Task: estimate the SevenNet-0 (machine-learned potential) result for tetragonal Mg4Mn4Si3Ge (I4mm) (remark: not the ground state).
Answer: transverse speed of sound in a polycrystal 2.113 km/s and elastic Debye temperature 285.2 K